First-principles data

Within GLLB-SC, C16H10HgN4O2 (P-1) (at 1.5 GPa) is found to have a computed lowest direct bandgap of 2.698 eV.

C2H2N4O12 (No. 14) (biaxial ε∥ = -2.4%, (010) plane) was studied in DD-RSH-CAM, where its computed lowest direct bandgap equals 9.281 eV.

Within GW (G0W0@HSE06), Sb7O5F11 (No. 5) (at a pressure of 2.5 GPa) is found to have a computed lowest direct bandgap of 5.872 eV.

Within N12-SX, La3TaSe7 (No. 63) is found to have a computed lowest direct bandgap of 1.467 eV.

Al3B2P3As2 (No. 160) was studied in r²SCAN, where its computed lowest direct bandgap equals 0.856 eV.

boron monoselenide (No. 166) (at a pressure of 3 GPa) was studied in TASK, where its computed lowest direct bandgap equals 3.265 eV.

ZrTeSe4 (No. 12) (biaxial ε∥ = -3%, (100) plane) was studied in v2-sregTM, where its computed lowest direct bandgap equals 0.625 eV.

Within evGW0@r2SCAN, Na2SnCl4I2 (I4/mmm) is found to have a computed lowest direct bandgap of 4.253 eV and a median optical transition energy of 10.23 eV.

Within HSE06, ordered Ba0.5Sr0.5Nb2O6 (No. 10) (biaxial ε∥ = +2.4%, (100) plane) is found to have a computed lowest direct bandgap of 4.399 eV. In experiments on unstrained Ba0.5Sr0.5Nb2O6 (alloy, P4bm), the smallest direct gap is 4.4 eV (photoelectrolysis quantum efficiency).

Within PBEsol, Ag3CuIn4Te8 (No. 81) (remark: doubtful: the gap is so narrow that the bands may be crossed or inverted) is found to have a computed lowest direct bandgap of 0.059 eV.

Cd2Zn4S5Se (No. 156) was studied in PBEsol, where its computed lowest direct bandgap equals 0.568 eV.

Zn3Al2Se6 (No. 146) was studied in GW (G0W0@r2SCAN), where its computed lowest direct bandgap equals 3.233 eV.

C3H9In (P42/n) (at 3 GPa) was studied in mTASK, where its computed lowest direct bandgap equals 5.600 eV.

Within r2SCAN+D3(BJ), LiAuH2 (No. 166) is found to have a computed lowest direct bandgap of 0.955 eV.

2H-aluminum monophosphide (-2.25% (0001) biaxial strain, out-of-plane dimension fixed) was studied in GW (G0W0@PBEsol), where its computed lowest direct bandgap equals 3.634 eV. When unstrained AlP (F-43m) is measured, the smallest direct gap is 3.6 eV (298 K, at zone centre).

C25H23NSe (No. 5) was studied in MGGAC, where its computed lowest direct bandgap equals 2.254 eV.

CO2 (Pa-3) (at 2 GPa) was studied in HSEsol, where its computed lowest direct bandgap equals 8.666 eV.

Cd6TiO8 (No. 225) was studied in MGGAC, where its computed lowest direct bandgap equals 1.050 eV.

CdBAsO5 (P3121) (on the lattice of CaBAsO5) was studied in HSE12s, where its computed lowest direct bandgap equals 3.575 eV.

Within HSE06, ordered Rb0.5Li0.5HBrCl (No. 5) (ε = +2.4% along [010], all other strain components zero) is found to have a computed lowest direct bandgap of 5.646 eV and a directionally averaged hole effective mass (harmonic mean) of 1.823 mₑ.

famatinite Cu3SbS4 (I-42m) (+0.5% uniaxial strain along [001]) was studied in HSE06 (remark: doubtful), where its computed lowest direct bandgap equals 0.473 eV. In experiments on unstrained Cu3SbS4 (famatinite, I-42m), the band gap is 0.74 eV (298 K).

Within r²SCAN, HfSn3O8 (P1) (on the lattice of HfZr3O8) is found to have a computed lowest direct bandgap of 3.064 eV.

ordered Ga0.625Al0.375P0.125Sb0.875 (No. 25) was studied in r²SCAN, where its computed lowest direct bandgap equals 0.700 eV.

C8H10 (No. 61) (biaxial ε∥ = -4.5%, (100) plane) was studied in HSEsol, where its computed lowest direct bandgap equals 6.970 eV.

CaPb2Te3 (Immm) (-0.5% uniaxial strain along [010]) was studied in HSE06, where its computed lowest direct bandgap equals 1.883 eV.

Within HSE06, Y3TaO7 (No. 63) (biaxial ε∥ = -3%, (010) plane) is found to have a computed lowest direct bandgap of 4.928 eV.

Within HSE06, MgCdHg2Se4 (P-1) (+2.4% biaxial strain in the (010) plane) is found to have a computed lowest direct bandgap of 2.088 eV.

Within HSE06, AgCuAl2S4 (I-42m) (+0.5% biaxial strain in the (001) plane) is found to have a computed lowest direct bandgap of 2.598 eV, a directionally averaged hole effective mass (harmonic mean) of 0.649 mₑ, a strain-induced change in total energy of 0.239 meV atom⁻¹ and a mean in-plane stress σ∥ (positive = tensile) of 0.467 GPa.

Within B1WC, ordered Cd0.5Zn0.5Se0.75Te0.25 (No. 5) (biaxial ε∥ = +1%, (001) plane) is found to have a computed lowest direct bandgap of 1.502 eV.

CaTiN2 (No. 122) was studied in DD-RSH-CAM, where its computed lowest direct bandgap equals 4.244 eV.

Within r2SCAN+rVV10, TlZnI3 (C2/m) is found to have a computed lowest direct bandgap of 3.287 eV.

chalcostibite CuSbS2 (Pnma) (at 3 GPa) was studied in HSE06, where its computed lowest direct bandgap equals 1.854 eV. In the lab, CuSbS2 (Pnma) at ambient pressure shows a smallest direct gap of 1.6 eV (300 K, optical absorption).